r2SCAN+U predicts that LaSc7Cr8Te8O48 in P-1 has a shear modulus of elasticity of 88 GPa and a modulus of elasticity of 226 GPa. r2SCAN+rVV10 gives rhombohedral NaSmTe2 (10-17) in No. 166 a specific surface energy of 0.48 J/m^2. G0W0@r2SCAN gives BiCd4O(BO3)3 in Cm (atoms: as cut) a calculated G0W0 band gap of 4.04 eV. the study of adsorption in HSE06 (starting from r2SCAN's structures) gives monoclinic BaO8V3 (001) in No. 11 (slab: large) an energy of adsorption of OH from the Heyd–Scuseria–Ernzerhof (HSE06) functional of 1.82 eV. r2SCAN meta-GGA predicts that monoclinic NdO4Sb in No. 14 (remark: 4f moments left out) has a net magnetic moment μ of 0.00 μB/atom. r2SCAN meta-GGA predicts that cubic S4TaTl3 in No. 217 has a D_calc of 6.59 g cm⁻³, a signed distance to the hull of all other phases (positive above) of -53 meV per atom and a cohesive energy per atom of 4.07 eV/atom. r2SCAN meta-GGA predicts that tetragonal BN2Na2Rb in No. 139 has a volume per atom of 15.7 Å³ per atom. r2SCAN+rVV10 predicts that orthorhombic BiRhSm (010) in No. 62 has a specific surface energy of 1.21 J/m^2. r2SCAN meta-GGA gives tetragonal BaNi2Sn2 in No. 129 a γ (most stable face and termination) of 0.42 J/m^2 and a work function ϕ of the energetically favoured termination of the easiest-to-form crystal face of 1.80 eV. r2SCAN meta-GGA predicts that orthorhombic C4Ti3V in No. 65 (remark: 100% if the elements aren't told apart) has a percentage area of the main crystallographic form in the equilibrium habit of 67.7 %. r2SCAN+rVV10 predicts that orthorhombic perovskite BaHfS3 has a volume per atom of 24.4 Å³ per atom. r2SCAN meta-GGA predicts that orthorhombic BN2Zr4 in No. 63 has an E_ads(H) from r2SCAN of -1.435 eV.